Computed values

Calculations on H2O adsorbed on a full inhibitor layer of (dimethylamino)trimethylsilane (bound by SiMe3(NMe2) + H* → SiC3H9* + C2H7N; 0.7 per nm²) on methylated amorphous SiO2 with 2.8 × 10¹⁴ Si-CH3/cm² and 1.4 × 10¹⁴ OH/cm² (SiOCH model) (1.45 nm² cell) with r2SCAN+rVV10 (remark: one patch of a glass that a learned potential made; the slab may have a lower form) yield an adsorption-induced change in cell dipole moment, positive with the positive end outward of -0.21 e Å, a zero-point energy correction to the adsorption energy of 0.06 eV and a harmonic-limit adsorption entropy at 250 °C, 1 bar of -113 J/(mol K).